First-principles data

Calculations on the band of the O-H stretch of OH bonded to Hf and Si (one mode per cell) at the reacting site before the step O-Hf(NEtMe)(OH)2* + H2O → O-Hf(OH)3* + HNEtMe (earlier: Hf(NEtMe)4 binds at O-H and loses NEtMe as HNEtMe, then H2O replaces the grafted group's NEtMe with OH, releasing HNEtMe (twice)) on α-cristobalite SiO2(101) surface with 4.9 single silanol groups per nm² (lateral cell size 1.6 nm²) with DFT-PBEsol yield a mean length of the stretching bonds of 0.982 Å. Calculations on the band of the symmetric N-H stretch of NH2 bonded to Hf (one mode per cell) at the reacting site before the step N-Hf(NH2)(NEtMe)2* + NH3 → N-Hf(NH2)2(NEtMe)* + HNEtMe (earlier: Hf(NEtMe)4 binds at N-H and loses NEtMe as HNEtMe, then NH3 replaces the grafted group's NEtMe with NH2, releasing HNEtMe) on β-Si3N4(0001) with NH2 and NH coverages of 6.0 and 6.0 nm⁻² (lateral cell size 1.5 nm²) with r2SCAN+rVV10 yield a mean length of the stretching bonds of 1.014 Å and a Cartesian force constant between the bond's two atoms (along the bond) of 41.2 eV/Å². Calculations on the band of the C-C stretch of CH bonded to two C and Ru (mixed with the bend of CH bonded to two C and Ru; the 2nd highest in wavenumber of 4 such; one mode per cell) at the reacting site after the step C5H5* → C5H4* + H* (earlier: Cp is adsorbed alone) on bare ruthenium (0001) substrate (lateral cell size 1.0 nm²) with rev-vdW-DF2 (remark: the product may have lower forms) yield a mean length of the stretching bonds of 1.482 Å. With r2SCAN+rVV10, we obtain for the band of the antisymmetric Hf-O stretch of O bonded to Hf and Si (mixed with the Si-O stretch of O bonded to Hf and Si; one mode per cell) at the reacting site after the step O-H* + O-HfCl3* → (O)2HfCl2* + HCl (earlier: HfCl4 binds at O-H and loses Cl as HCl) on Si(100)-2×1 saturated with one OH and one H per dimer (OH groups aligned on one side of the row) (lateral cell size 1.2 nm²) (remark: the product may have lower forms) a mean length of the stretching bonds of 1.925 Å, a Cartesian force constant between the bond's two atoms (along the bond) of 21.3 eV/Å² and a share of the named motion in the band of 67 %.